Calculated properties

Task: estimate the r²SCAN+rVV10 with PBEsol's Born charges and ε∞ result for rutile-type TiO2 ((100) film at +0.5% biaxial strain, space group Pnnm, the ideal rutile cell's axes, single domain at 0 K and fixed strain) (remark: this method missed its lab check; undoped rutile TiO2 comes out much too soft).
Answer: cross-plane relative permittivity εr from the D–E chord between ±1 MV/cm 222, out-of-plane ΔP at 1 MV/cm 19.58 μC/cm2 and stored energy density at an out-of-plane field of 1 MV/cm 8.34 J/cm³

Task: estimate the r2SCAN result for an O atom (bonded to 2 In and 1 Ga; 3.56 Å from the defect) at interstitial H (charge -1; as H on metal; nearest metals Ga at 1.6 Å, Ga at 2.1 Å, Zn at 3.3 Å, In at 3.3 Å and Ga at 3.3 Å) in amorphous InGaZnO4 (a-InGaZnO4) (remark: such values missed their lab check; a learned potential made the glass; usually not the lowest form at this charge).
Answer: oxygen-17 quadrupolar coupling C_Q 4.40 MHz and asymmetry parameter of the nuclear quadrupole interaction 0.54